Computed values

Task: estimate the PET-MAD-S 1.6 (machine-learned potential) result for SnC$_3$Si$_{12}$ in Fmm2.
Answer: ΔE$_f$ 0.29 eV atom⁻¹

Q: What does MACE-MPA-0 (machine-learned potential) give for IrCo$_2$Pt in P4/nmm?
A: The ΔE$_f$ is 0.03 eV atom⁻¹.

Q: What does DFT (r2SCAN) give for Cs2RbAsF6 in Fm-3m?
A: The ΔE$_f$ is -2.67 eV atom⁻¹.

Q: What does DFT (r2SCAN) give for Sr4Mg2Bi3P in Cm?
A: The ΔE$_f$ is -1.02 eV atom⁻¹.

Task: estimate the DFT-PBEsol result for GaAlSe$_3$ in Cc.
Answer: ΔE$_f$ -0.68 eV atom⁻¹

Q: What does r2SCAN+D3(BJ)-ATM give for Mg$_2$CdO$_3$ in Cc?
A: The ΔE$_f$ is -2.30 eV atom⁻¹.

Q: What does DFT (LDA) give for YNbSi in P4/nmm (remark: doubtful: it includes the strain energy of another functional's geometry)?
A: The ΔE$_f$ is -0.67 eV atom⁻¹.

Task: estimate the DFT-PBEsol result for Hg$_3$CdTe$_4$ in Pc.
Answer: ΔE$_f$ -0.20 eV atom⁻¹

Q: What does WC give for Mg$_8$Au$_3$Bi$_2$ in Cmmm (remark: doubtful: it includes the strain energy of another functional's geometry)?
A: The ΔE$_f$ is -0.37 eV atom⁻¹.

Task: estimate the r2SCAN+D4+SOC result for BaSrNCl in R3m.
Answer: ΔE$_f$ -1.68 eV atom⁻¹

Q: What does DFT-PBEsol give for CsCa2O6I in R3?
A: The ΔE$_f$ is -1.85 eV atom⁻¹.

Q: What does DFT (r2SCAN) give for InGaS2 in C2/m (remark: doubtful: it includes the strain energy of another functional's geometry)?
A: The ΔE$_f$ is -0.74 eV atom⁻¹.

Q: What does r2SCAN+SOC give for Nb$_4$W$_2$Mo$_3$ in P-3m1 (remark: doubtful: it includes the strain energy of another functional's geometry)?
A: The ΔE$_f$ is -0.09 eV atom⁻¹.

Q: What does BLYP give for In$_6$BiSb$_2$Se$_3$ in C2/m (remark: doubtful: it includes the strain energy of another functional's geometry)?
A: The ΔE$_f$ is -0.14 eV atom⁻¹.

Q: What does DFT (LDA) give for SnZnSSe in R3m (remark: doubtful: it includes the strain energy of another functional's geometry)?
A: The ΔE$_f$ is -0.46 eV atom⁻¹.

Task: estimate the DFT (r2SCAN) result for LaScCuNi$_3$ in P3m1.
Answer: ΔE$_f$ -0.27 eV atom⁻¹